Computed values

BaCaSb (P4/nmm) / mBEEF / volume: 38.0 Å³ per atom
Ba4BiI5 (Immm) / DFT (r2SCAN) / mean electron effective mass: 0.44 electron masses
Y3Mn4Ge4 (Immm, #71) / vdW-DF2 / density of states within about 0.4 eV of the Fermi level: 0.934 states/eV per atom / spin polarisation near the Fermi level: -37.31 % / largest spin moment on one atom: 2.729 μB
Al3B2N3As2 (R3m, #160) / DFT (r2SCAN) / formation energy: -0.52 eV per atom
1T'-tantalum ditelluride, biaxial ε∥ = +3%, (100) plane / DFT (LDA) / density of states within about 0.2 eV of the Fermi level: 0.413 states/eV per atom
In7Pb5 (Pmm2, #25), biaxial ε∥ = +0.75%, (001) plane / hybrid DFT (HSE06) (remark: doubtful) / energy relative to the unstrained cell: 0.488 meV/atom
Mg2ZrTaN4 (P2/m, #10) / DFT (LDA) / density of states within about 0.4 eV of the Fermi level: 0.208 states/eV per atom
PtNb2Te6 (C2/m, #12) / HSE06+D3(BJ) (remark: doubtful: it includes the strain energy of another functional's geometry) / formation energy: -0.48 eV per atom
Cs2VI5Br (I4mm, #107) / DFT (r2SCAN) / volume: 42.1 Å³ per atom
Cr8Ru (I4/mmm, #139), biaxial ε∥ = -1.5%, (001) plane / DFT (r2SCAN) / lattice constant a: 8.421 Å / lattice constant c: 2.873 Å / density: 8.428 g/cm³ / mean distance to the nearest neighbour: 2.398 Å / shortest distance from Ru to its first shell of neighbours: 2.509 Å / longest distance from Ru to its first shell of neighbours: 2.873 Å
InB3AsPSb2 (I212121, #24) / DFT-PBEsol / formation energy: 0.26 eV per atom
NaLiHfTeO6 (R3) / DFT (r2SCAN) / formation energy: -2.32 eV per atom